crystal & space group & case & theory & a-axis length [angstrom] & b [angstrom] & length of lattice vector c [angstrom] & crystal density [g/cm3] & mean nearest-neighbour distance [angstrom] & min. S–1NN distance [angstrom] \\
\hline
Rb₂GeS₃ & #12 & -0.5% biaxial strain in the (100) plane & GGA-PBE & 13.76 & 6.967 & 9.832 & 2.936 & 2.605 & 2.187 \\